Computed values

Calculations on a surface Rh atom (bonded to 9 Rh, and to 2 C of the adsorbate; 0.2 Å above the adsorbate-free surface's top heavy atom) beside intact adsorbed Pt(MeCp)Me3 on clean Rh(111) surface (surface coverage 1.01 nm⁻²) with RPBE ΔSCF on r2SCAN+rVV10 geometries (remark: its lab check passed, but had no case like this; partly dissociated, with a bond stretched by over 18%) yield a core-level Rh 3d5/2 binding energy (from the Fermi level, calibrated to one measured line) of 307.23 eV and a core-level Rh 3d5/2 binding-energy shift (relative to the substrate's own line) of 0.01 eV.